{"compound": "a-SiO2 slab with 4.1 surface OH per nm²", "system": "Mo(CO)6 adsorbed on a full inhibitor layer of acetic acid (bound by AcOH + OH* → C2H3O2* + H2O; 3.4 per nm²), 1.45 nm² cell, gas at 10 Pa", "method": "transition-state theory on optB88-vdW//r²SCAN+rVV10", "remark": "not checked against measurements; one patch of a glass that a learned potential made; the slab has a lower form; with estimated vibrations", "log10 θ_mol,eq (fractional, non-reactive) at 250 °C": -5.2}
{"compound": "a-Ta2O5 slab with 4.7 surface OH per nm²", "system": "HfCl4 adsorbed on a full inhibitor layer of ethanol (bound by EtOH + OH* → C2H5O* + H2O; 4.7 per nm²), 1.27 nm² cell, gas at 10 Pa", "method": "transition-state theory on optB88-vdW//r²SCAN+rVV10", "remark": "not checked against measurements; one patch of a glass that a learned potential made; the slab has a lower form; with estimated vibrations", "log10 θ_mol,eq (fractional, non-reactive) at 250 °C": -7.9}
{"compound": "a-TiO2 slab with 4.1 surface OH per nm²", "system": "tricarbonyl(trimethylenemethane)ruthenium adsorbed on a full inhibitor layer of trimethoxy(propyl)silane (bound by Si(nPr)(OMe)3 + H* → SiC5H13O2* + CH4O; 2.0 per nm²), 1.46 nm² cell, gas at 10 Pa", "method": "transition-state theory on optB88-vdW//r²SCAN+rVV10", "remark": "not checked against measurements; one patch of a glass that a learned potential made; with estimated vibrations", "log10 θ_mol,eq (fractional, non-reactive) at 250 °C": -6.1}
{"compound": "clean tungsten (110) surface", "system": "HfI4 adsorbed on a full inhibitor layer of acetic acid (bound by AcOH → C2H3O2* + ½ H2; 7.4 per nm²), less one molecule per cell,, 1.48 nm² cell, gas at 10 Pa", "method": "transition-state theory on r²SCAN+rVV10", "remark": "not checked against measurements; with estimated vibrations", "log10 θ_mol,eq (fractional, non-reactive) at 250 °C": -9.7}
{"compound": "clean copper (111) surface", "system": "RuO4 adsorbed on a full inhibitor layer of benzenethiol (bound by PhSH → C6H5S* + ½ H2; 5.4 per nm²), less one molecule per cell,, 1.48 nm² cell, gas at 10 Pa", "method": "transition-state theory on rev-vdW-DF2//r²SCAN+rVV10", "remark": "not checked against measurements; it binds more strongly between the inhibitors; the adsorbed precursor is ionized, so this holds only at about one per cell; with estimated vibrations", "log10 θ_mol,eq (fractional, non-reactive) at 250 °C": -5.5}
{"compound": "clean ruthenium (0001) surface", "system": "1-hexene adsorbed, 1.01 nm² cell, gas at 10 Pa", "method": "transition-state theory on optB88-vdW//r²SCAN+rVV10", "remark": "not checked against measurements", "log10 θ_mol,eq (fractional, non-reactive) at 250 °C": 0.0}
{"compound": "a-Al2O3 slab with 7.2 surface OH per nm²", "system": "MoCl5 adsorbed on a full inhibitor layer of benzenethiol (bound by PhSH + OH* → C6H5S* + H2O; 2.7 per nm²), less one molecule per cell,, 1.11 nm² cell, gas at 10 Pa", "method": "transition-state theory on optB88-vdW//r²SCAN+rVV10", "remark": "not checked against measurements; one patch of a glass that a learned potential made; the slab has a lower form; with estimated vibrations", "log10 θ_mol,eq (fractional, non-reactive) at 400 °C": -2.3}
{"compound": "bare TiN(100)", "system": "MoO2Cl2 adsorbed on a full inhibitor layer of bis(dimethylamino)dimethylsilane (bound by SiMe2(NMe2)2 → SiC4H12N* + C2H6N*; 1.1 per nm²), 1.78 nm² cell, gas at 10 Pa", "method": "transition-state theory on r²SCAN+rVV10", "remark": "not checked against measurements; with estimated vibrations", "log10 θ_mol,eq (fractional, non-reactive) at 400 °C": 0.0}
{"compound": "OH- and NH-terminated β-Si3N4(0001) (6.0 OH/nm², 6.0 NH/nm²)", "system": "tetrakis(dimethylamido)hafnium adsorbed on a full inhibitor layer of bis(dimethylamino)dimethylsilane (bound by SiMe2(NMe2)2 + H* → SiC4H12N* + C2H7N; 2.0 per nm²), less one molecule per cell,, 1.50 nm² cell, gas at 10 Pa", "method": "transition-state theory on HSE06-D3(BJ)//r²SCAN+rVV10", "remark": "not checked against measurements; the slab has a lower form; with estimated vibrations", "log10 θ_mol,eq (fractional, non-reactive) at 250 °C": -4.4}
{"compound": "clean molybdenum (110) surface", "system": "H2O adsorbed on a full inhibitor layer of ethanol (bound by EtOH → C2H5O* + ½ H2; 5.9 per nm²), 1.54 nm² cell, gas at 10 Pa", "method": "transition-state theory on r²SCAN+rVV10", "remark": "this method missed its lab check on layers' densities and losses; includes a rearrangement of the surface; the reference surface relaxed to a lower form", "log10 θ_mol,eq (fractional, non-reactive) at 250 °C": -6.6}
{"compound": "hydroxylated (-111) surface of monoclinic ZrO2, with 4.5 bridging OH groups per nm²", "system": "H2 adsorbed on a full inhibitor layer of (dimethylamino)trimethylsilane (bound by SiMe3(NMe2) + H* → SiC3H9* + C2H7N; 3.0 per nm²), 1.33 nm² cell, gas at 10 Pa", "method": "transition-state theory on HSE06-D3(BJ)//r²SCAN+rVV10", "remark": "r2SCAN+rVV10 missed its lab check on layers' densities and losses", "log10 θ_mol,eq (fractional, non-reactive) at 250 °C": -6.0}
{"compound": "amorphous HfO2 with 6.7 F per nm²", "system": "aniline adsorbed, 1.19 nm² cell, gas at 10 Pa", "method": "transition-state theory on HSE06-D3(BJ)//r²SCAN+rVV10", "remark": "not checked against measurements; includes a rearrangement of the surface; one patch of a glass that a learned potential made; the slab has a lower form", "log10 θ_mol,eq (fractional, non-reactive) at 250 °C": 0.0}